Simulation summary

Calculations on Sc₄Al₃N₇ [R3̄m, No. 166] with hybrid DFT (HSE06) yield a conduction-band effective mass of 0.39 m0. With DFT (r2SCAN), we obtain for ordered Bi₂AsSe₁.₅S₀.₅ [Cm, No. 8] (remark: doubtful) a conduction-band effective mass of 0.19 m0. Calculations on YLu₃Ni₄Sb₄ [P4̄3m, No. 215] with DFT (PBEsol) (remark: doubtful: the gap is so narrow that the bands may be inverted) yield a conduction-band effective mass of 0.71 m0. Calculations on SnHgS2 [P-3m1] with TASK yield a conduction-band effective mass of 0.41 m0. With hybrid DFT (HSE06), we obtain for Fr2CaH4 [I4/mmm] a conduction-band effective mass of 0.51 m0. With r2SCAN+D3(BJ), we obtain for ordered Mg₀.₂₅Cd₀.₇₅S₀.₇₅Se₀.₂₅ [Cm, No. 8] a conduction-band effective mass of 0.18 m0. Calculations on Al₆Sn₅ [R3̄c, No. 167] with DFT (r2SCAN) yield a conduction-band effective mass of 0.19 m0. With vdW-DF-cx, we obtain for Sr₂SnSe₃ [P3̄m1, No. 164] a conduction-band effective mass of 0.24 m0. Calculations on NaKSe [P4/nmm, No. 129] with vdW-DF-cx yield a conduction-band effective mass of 0.25 m0. Calculations on AuSiAs [R3m, No. 160] with DFT (r2SCAN) yield a conduction-band effective mass of 0.18 m0. Calculations on ordered In₀.₂Al₀.₈Sb [I4̄, No. 82] with DFT (PBEsol) (remark: doubtful) yield a conduction-band effective mass of 0.16 m0. Calculations on Ca₃PtO₄ [I4/mmm, No. 139] with SOGGA11 yield a conduction-band effective mass of 0.83 m0. With DFT (PBEsol), we obtain for CaGeTe₂ [R3̄m, No. 166] a conduction-band effective mass of 0.19 m0. With DFT (r2SCAN), we obtain for RbYSnBr₆ [P312, No. 149] a conduction-band effective mass of 1.65 m0. With DFT (r2SCAN), we obtain for RbK₂TlBr₄ [P2/m, No. 10] a conduction-band effective mass of 0.61 m0. Calculations on Cs2CdZrO4 [I-4] with DFT (r2SCAN) yield a conduction-band effective mass of 0.50 m0. With r2SCAN+D3(BJ)-ATM, we obtain for LaLu₃O₄F₄ [Imm2, No. 44] a conduction-band effective mass of 0.91 m0. Calculations on Ag₂ZnSiSe₃S [P1, No. 1] with DFT-LDA yield a conduction-band effective mass of 0.13 m0. With DFT (r2SCAN), we obtain for Cs2AuI [R3m] a conduction-band effective mass of 0.42 m0. With DFT (r2SCAN), we obtain for BeZn₃SeTe₂S [Pmm2, No. 25] a conduction-band effective mass of 0.20 m0. Calculations on Ga₃BP₄ [P4̄m2, No. 115] with DFT (r2SCAN) yield a conduction-band effective mass of 0.35 m0. With DFT-LDA, we obtain for Li4HF3 [Pm-3m] a conduction-band effective mass of 1.29 m0. Calculations on ordered Na₀.₅Li₁.₅ZrSe₃ [C2, No. 5] with DFT (PBEsol) yield a conduction-band effective mass of 0.52 m0. With DFT (r2SCAN), we obtain for Ag₂ScGaSe₂Te₂ [C2, No. 5] a conduction-band effective mass of 0.79 m0.